Crystal, Space group, System, Functional, Remark, Result
Ag3In2BiO6, C2/m, "neutral Bi interstitial, 36-atom cell, from the pure elements", SevenNet-l3i5 (machine-learned potential), -, formation enthalpy 1.8 eV
MoReS4, Pm, "sheet, 1 layer", PBE+D3(BJ), -, average nearest-neighbor distance ⟨dNN⟩ 2.391 angstrom; thickness excluding van der Waals radii 3.304 angstrom; cell parameter a 3.101 angstrom; b 5.493 angstrom
Al2PAs, P3m1, "neutral As vacancy (site 2 of 3), 48-atom cell, from the pure elements", MACE-MPA-0 (machine-learned potential), -, formation enthalpy 3.3 eV
ordered AlTe0.5S0.5, -, isolated sheet, HSE06@PBE, doubtful, electron affinity χ 3.5 eV
ε-dititanium nitride(100) surface, "P42/mnm, no. 136", thickness t = 12.3 Å, PET-OMAD-S (machine-learned potential), -, surface energy per unit area 2.5 J/m2
Y2Ni2BiSb, R3m, -, PBE, -, cell parameter a 4.544 angstrom; lattice parameter c 22.28 angstrom; mass density 7.827 g cm⁻³; average nearest-neighbor distance ⟨dNN⟩ 2.745 angstrom; shortest nearest-neighbor distance 2.714 angstrom
Ta4CN, "P-3m1, no. 164", "O-on-C substitution (O_C), site fraction 1/4", PBEsol, -, cell parameter a 3.091 angstrom; lattice parameter c 9.704 angstrom; average distance from the dopant site to its 6 nearest neighbors 2.212 angstrom; change in cell volume per atom -0.224 %
ordered In0.2Ga0.2Al0.6As(11-20) surface, "R3m, no. 160", thickness t = 8.2 Å, HSE06, -, E_vac − E_VBM 5.6 eV
Hf2Ti2AlN3, "P63/mmc, no. 194", -, WC, -, density of states within about 0.4 eV of the Fermi energy 0.280 states/eV per atom
ordered Mg0.25Cd0.25Zn0.5O(010) surface, "Amm2, no. 38", thickness t = 3.9 Å, HSE06, -, computed E_gap 0.0 eV
InGaO3, "Cm, no. 8", -, PBEsol, -, cell parameter a 12.20 angstrom; b 3.179 angstrom; lattice parameter c 6.433 angstrom; mass density 6.445 g cm⁻³; average nearest-neighbor distance ⟨dNN⟩ 1.955 angstrom; conventional unit cell angle β 106.1 deg
CaBiS2F, "P4/nmm, no. 129", "isolated sheet, 2 layers thick", PBE+D3(BJ), -, reciprocal of the direction-averaged inverse hole effective mass 0.092 m_e
ordered WS1.5Se0.5, "Pmc21, no. 26", -, PBE+D3(BJ), -, formation enthalpy -0.9 eV atom⁻¹
Sn3SeTe2, "P-3m1, no. 164", -, PBEsol, -, cell parameter a 4.365 angstrom; lattice parameter c 10.69 angstrom
Ti4PdPt3Sn4, "P-43m, no. 215", -, PET-OMAD-S (machine-learned potential), -, formation enthalpy -0.8 eV atom⁻¹
Hf5ZrN6O3, "Cm, no. 8", -, PBEsol, doubtful, reciprocal of the direction-averaged inverse hole effective mass 1.208 m_e
MoSeTe, "P21/m, no. 11", -, PBE+D3(BJ), -, cell parameter a 6.288 angstrom; b 3.283 angstrom; lattice parameter c 13.18 angstrom; mass density 7.483 g cm⁻³; average nearest-neighbor distance ⟨dNN⟩ 2.602 angstrom; conventional unit cell angle β 99.37 deg
rutile tin dioxide(100) surface, -, thickness t = 12.1 Å, SevenNet-l3i5 (machine-learned potential), -, surface energy per unit area 1.1 J/m2
SnSiO4, Pnc2, -, r²SCAN, -, electron effective mass 0.30 m_e
TiSSe, -, "Cl-on-Se substitution (Cl_Se) in a sheet, site fraction 1/12", optB88-vdW, doubtful: it includes the strain energy of another functional's geometry, energy of substitution -1.2 eV
YSc4Al2InN8, "Pm, no. 6", -, PBE, -, energy relative to the composition-weighted average of YSc4In3N8 and YSc4Al3N8 in their Pm forms 9.888 meV/atom
beta-NbNO(010) surface, -, thickness t = 5.0 Å, r²SCAN, doubtful: it includes the strain energy of another functional's geometry, surface energy per unit area 3.0 J/m2
ordered In0.5Ga0.5Sb(100) surface, "Pmn21, no. 31", thickness t = 8.8 Å, LDA, -, surface energy per unit area 0.5 J/m2
AlAs, -, "(110) film, about 10 Å thick, with P for the outermost As", BLYP+D3(BJ), -, electron affinity χ 4.0 eV
ordered Ga0.8Al0.2P0.4As0.6, "R3m, no. 160", -, LDA, -, c13 39.31 GPa; c33 162.4 GPa; c44 42.32 GPa; νH 0.252; empirically predicted hardness HV 7.266 GPa; longitudinal wave velocity of the polycrystalline aggregate 5.586 km/s
pyrite-type PtSb2, Pa-3, "Bi substituting for Sb, 12.5% Bi", r²SCAN, -, density of states within about 0.4 eV of the Fermi energy 0.166 states/eV per atom
Ta2NbVO8, "C222, no. 21", -, PBEsol, -, formation enthalpy -2.6 eV atom⁻¹
Li3Pb, "Fm-3m, no. 225", "In-on-Pb substitution (In_Pb), site fraction 1/8", PET-OMAD-S (machine-learned potential), -, energy of substitution 0.3 eV
ordered YSc0.5In0.5N2, "I-4m2, no. 119", "Si-on-N substitution (Si_N) (next to 1 In, 2 Sc and 3 Y), site fraction 1/16", r²SCAN, "doubtful: the moment doesn't fit the electron count, so bands are partly filled on this k-mesh", total spin moment per cell 0.556 Bohr magnetons; maximum local spin moment 0.096 Bohr magnetons
InGaTe5, "I-4, no. 82", -, vdW-DF-C09, -, longitudinal wave velocity of the polycrystalline aggregate 2.850 km/s; polycrystalline transverse sound velocity 1.650 km/s; Debye characteristic temperature from elastic data 171.5 K
Fe2CoNi(110) surface, "Pmmm, no. 47", thickness t = 8.2 Å, RPBE, -, density of states within about 0.2 eV of the Fermi energy 1.160 states/eV per atom; spin polarisation of the electronic states near the Fermi level -72.26 %; maximum local spin moment 2.917 Bohr magnetons
2H-tungsten diselenide, -, "neutral W vacancy (V_W), supercell of 24 atoms", rVV10, doubtful, total spin moment per cell 0.181 Bohr magnetons; maximum local spin moment 0.028 Bohr magnetons